Calculated properties

Within PBEsol, MnAu (space group P4/mmm, tetragonal) is found to have a net magnetization of 0.00 μB/atom. CuAlTe2 (copper aluminum ditelluride) (space group I-42d, tetragonal) ((001) plane strained biaxially by -2.4%) was studied in M11, where its calculated lowest direct band-gap energy E_dir equals 6.532 eV. Measurements on unstrained CuAlTe2 (chalcopyrite, I-42d) find a band gap of 2.06 eV (300 K).